{"formula": "m-Hf0.5Zr0.5O2 (111) slab in vacuum (P21/c, 5 cation layers)", "case": "Hf and Zr planes interleaved one by one, at the film's relaxed in-plane lattice constants, as-cut reference areas, both faces bare", "xc": "r²SCAN+rVV10", "remark": "not checked against measurements", "mean cation Bader charge in cation layer 1 (counted from the surface, mean of both faces) [e]": 2.62, "mean cation Bader charge in cation layer 2 (counted from the surface, mean of both faces) [e]": 2.66, "mean cation Bader charge in cation layer 3 (counted from the surface, mean of both faces) [e]": 2.66}
{"formula": "m-HfO2 (100) slab in vacuum (P21/c, 6 cation layers)", "case": "bare surfaces", "xc": "r²SCAN+rVV10", "remark": "not checked against measurements", "mean cation Bader charge in cation layer 1 (counted from the surface, mean of both faces) [e]": 2.57, "mean cation Bader charge in cation layer 2 (counted from the surface, mean of both faces) [e]": 2.64, "mean cation Bader charge in cation layer 3 (counted from the surface, mean of both faces) [e]": 2.65}
{"formula": "a free-standing (112) film of 8 cation layers cut from tetragonal (P42/nmc) ZrO2", "case": "indexed on a 3.6 × 3.6 × 5.2 Å cell, with 3 × (O replaced by NH) on each face per 37 Å² cell", "xc": "r²SCAN+rVV10", "remark": "not checked against measurements", "mean cation Bader charge in cation layer 1 (counted from the surface, mean of both faces) [e]": 2.54, "mean cation Bader charge in cation layer 2 (counted from the surface, mean of both faces) [e]": 2.61, "mean cation Bader charge in cation layer 3 (counted from the surface, mean of both faces) [e]": 2.67, "mean cation Bader charge in cation layer 4 (counted from the surface, mean of both faces) [e]": 2.69}